Computed values

Q: What does r2SCAN meta-GGA give for interstitial vanadium (V, which isn't a vacancy) in diamond cubic Si in Fd-3m (in the lowest form on its migration path) (remark: this method missed its lab check)?
A: The isotropic elastic dipole in charge state +2 with the Fermi level at the VBM (positive for lattice expansion) is 4.6 eV.

Task: estimate the RPBE result for a Ti_Cu center in copper (remark: the same calculation in PBEsol missed its lab check).
Answer: isotropic elastic dipole (positive for lattice expansion) 3.9 eV

Q: What does RPBE give for Li on Ag's site in Ag in Fm-3m (remark: the same calculation in PBEsol missed its lab check)?
A: The isotropic elastic dipole (positive for lattice expansion) is -1.1 eV.

Q: What does r2SCAN meta-GGA give for Cr on Ir's site in fcc Ir in Fm-3m (remark: the same calculation in PBEsol missed its lab check)?
A: The isotropic elastic dipole (positive for lattice expansion) is -3.6 eV.